Calculated properties

Crystal	Functional	GB segregation free energy [eV]	ΔE_seg (deepest site) [eV]	Lattice volume expansion per solute atom [Å^3]
Na dissolved in Al at 400 K	r2SCAN	-0.861	-0.920	9.486